Simulation summary

- monoclinic AsP in No. 11, 2D form, 3L: r2SCAN+D3(BJ) electron affinity 4.38 eV
- orthorhombic Cd5S3SeTe (010) surface in No. 44, t_film = 4.3 Å: DFT-PBEsol electron affinity 3.75 eV
- rhombohedral Li2KAsBr6 (11-20) surface in No. 148, t_film = 13.4 Å: HSEsol electron affinity 3.75 eV
- MgCdS2, (010) film, about 13 Å thick, with Zn for the outermost Mg: MS1 electron affinity 4.79 eV
- ZrS2Br2, Sb substituting for S (site 1 of 2) in a sheet, 8.33% Sb: HISS (remark: doubtful) electron affinity 4.85 eV
- tetragonal Zn5S2SeTe2 (100) surface in No. 119, t_film = 8.1 Å: DFT-HSE06 electron affinity 3.36 eV
- trigonal CrTl2NaCl6 (11-20) surface in No. 164, t_film = 13.8 Å: DFT-PBEsol electron affinity 4.42 eV
- monoclinic ZnNaKSe2 (001) surface in No. 15, t_film = 10.8 Å: DFT-r2SCAN electron affinity 2.28 eV
- monoclinic PdP2S6 in No. 5, 2D form, 1L nanosheet: rev-vdW-DF2 electron affinity 5.47 eV
- CaBiS2Br in C2/m, (110) surface, 7.7 Å film: DFT (LDA) electron affinity 4.20 eV
- CdI2 in P-3m1, sheet, 2 layers: r2SCAN+D3(BJ) electron affinity 3.81 eV
- monoclinic GaInSSe in No. 8, 2D form, 3L: r2SCAN+D3(BJ) (remark: doubtful) electron affinity 3.94 eV
- monoclinic Ti3Ba2Se8 (110) surface in No. 12, t_film = 6.6 Å: DFT-PBEsol electron affinity 4.04 eV
- rhombohedral CuGeAsS (11-20) surface in No. 160, t_film = 9.6 Å: r2SCAN+SOC electron affinity 4.74 eV
- YMoN3 in P21/m, (110) surface, 11.9 Å film: mBEEF electron affinity 4.09 eV
- orthorhombic CdCa2Sb2 (110) surface in No. 62, t_film = 7.7 Å: BEEF-vdW electron affinity 3.58 eV